Calculated properties

| crystal | symmetry | system | theory | theoretical minimum direct band gap [eV] | experiment |
|---|---|---|---|---|---|
| gamma-cuprous iodide | F-43m | under 1 GPa | HSE06 | 2.781 | CuI (sphalerite, F-43m) at ambient pressure: band gap 3.06 eV (298 K) |